Computed values

Calculations on Li1 O4 Si1 Y1 (space group P21/c) (at a temperature of 300 K) with r²SCAN yield a frequency ω at which the normalized cumulative κ_L of 100 nm grains reaches 50% of 89 1/cm and a frequency ω at which the normalized cumulative κ_L of 100 nm grains reaches 90% of 213 1/cm.

With r2SCAN+rVV10, we obtain for MgZnTe2 (space group Pna21) (at 300 K) a frequency ω at which the normalized cumulative κ_L of 100 nm grains reaches 50% of 42 1/cm and a frequency ω at which the normalized cumulative κ_L of 100 nm grains reaches 90% of 88 1/cm.

With r²SCAN, we obtain for Al1 C1 N1 Si1 (space group P3m1) (at a temperature of 600 K) a frequency ω at which the normalized cumulative κ_L of 100 nm grains reaches 50% of 273 1/cm and a frequency ω at which the normalized cumulative κ_L of 100 nm grains reaches 90% of 471 1/cm.

With r²SCAN, we obtain for Co3 Cs2 S4 (space group Ibam) (at a temperature of 300 K) a frequency ω at which the normalized cumulative κ_L of 100 nm grains reaches 50% of 57 1/cm and a frequency ω at which the normalized cumulative κ_L of 100 nm grains reaches 90% of 147 1/cm.

Calculations on GaTaO4 (space group Pnc2) (at 600 K) with r²SCAN yield a frequency ω at which the normalized cumulative κ_L of 100 nm grains reaches 50% of 86 1/cm and a frequency ω at which the normalized cumulative κ_L of 100 nm grains reaches 90% of 376 1/cm.

Calculations on As1 Cr1 O1 Si1 (space group Pmc21) (at a temperature of 300 K) with r²SCAN yield a frequency ω at which the normalized cumulative κ_L of 100 nm grains reaches 50% of 76 1/cm and a frequency ω at which the normalized cumulative κ_L of 100 nm grains reaches 90% of 197 1/cm.

With r2SCAN+rVV10, we obtain for Ag2 Ga1 In1 Te4 (space group I-4) (at a temperature of 300 K) a frequency ω at which the normalized cumulative κ_L of 100 nm grains reaches 50% of 30 1/cm and a frequency ω at which the normalized cumulative κ_L of 100 nm grains reaches 90% of 75 1/cm.

With r²SCAN, we obtain for As1 Be1 Ge1 P1 (space group I212121) (at a temperature of 600 K) a frequency ω at which the normalized cumulative κ_L of 100 nm grains reaches 50% of 85 1/cm and a frequency ω at which the normalized cumulative κ_L of 100 nm grains reaches 90% of 154 1/cm.